DFT results

At the HSE06 hybrid DFT level, the Sc_Si defect in 4H-SiC [P6₃mc] (quasi-cubic Si site, spin moment 1 μB in charge state 0 and 0 μB in charge state -1) (remark: from an extrapolated curve; such barriers missed their lab check, and real ones can be far lower) shows a hole capture barrier E_b (classical, CCD, initial charge state q = -1) of 0.02 eV.

At the r2SCAN meta-GGA level, Cu on Si's site in α-quartz SiO2 [P3221] (net spin 2 μB at charge -1 and 1 μB at charge -2) (remark: from an extrapolated curve; such barriers missed their lab check, and real ones can be far lower) shows a classical thermal barrier for electron capture from the 1D configuration-coordinate model, starting charge state -1 of 0.66 eV.

According to r2SCAN meta-GGA, the Os_Zr defect in monoclinic ZrO₂ [P2₁/c] (total magnetic moment 2 μB for q = 0 and 1 μB for q = -1) (remark: such barriers missed their lab check, and real ones can be far lower) has a classical thermal barrier for electron capture from the 1D configuration-coordinate model, starting charge state 0 of 0.11 eV and a Marcus electron-capture barrier, q = 0 of 0.10 eV.

According to HISS, the Ir_Hf defect in baddeleyite-type HfO₂ (N↑ − N↓ equivalent to 3 μB at q = +2 and 2 μB at q = +1, higher-lying local minimum at q = +1) (remark: the spin is unsure; the carrier changes its orbital on the way; the host also self-traps holes; such barriers missed their lab check, and real ones can be far lower) has a hole capture barrier E_b (classical, CCD, initial charge state q = +1) of 0.02 eV and a Marcus activation energy for hole capture by the defect in charge state +1 of 0.01 eV.

According to HSE06 hybrid DFT, the Pt_Ga defect in InGaZnO₄ [P2/m] (no cation disorder, net spin moment per supercell 1 μB in charge state 0 and 0 μB in charge state -1) (remark: from an extrapolated curve; such barriers missed their lab check, and real ones can be far lower) has a hole capture barrier E_b (classical, CCD, initial charge state q = -1) of 0.31 eV.

According to HISS, the Li_Ga defect in beta-Ga₂O₃ [C2/m] (at the Ga site with 4 O neighbors (average distance 1.84 Å), spin moment 1 μB in the -1 charge state and 0 μB in the -2 charge state, with the -2 charge state in a metastable structure) (remark: such barriers missed their lab check, and real ones can be far lower) has a classical thermal barrier for electron capture from the 1D configuration-coordinate model, starting charge state -1 of 0.33 eV and a Marcus electron-capture barrier, q = -1 of 0.34 eV.

At the HISS level, the Ga_Si–V_Si pair in diamond cubic Si (total magnetic moment 1 μB for q = 0 and 2 μB for q = -1) (remark: the spin is unsure; such barriers missed their lab check, and real ones can be far lower) shows a classical thermal barrier for electron capture from the 1D configuration-coordinate model, starting charge state 0 of 0.13 eV.

According to HSE06 hybrid DFT, the Siᵢ defect in beta-Si₃N₄ [P6₃/m] (N↑ − N↓ equivalent to 1 μB at q = +3 and 0 μB at q = +2, higher-lying local minimum at q = +2) (remark: such barriers missed their lab check, and real ones can be far lower) has a hole capture barrier E_b (classical, CCD, initial charge state q = +2) of 0.17 eV and a Marcus activation energy for hole capture by the defect in charge state +2 of 0.17 eV.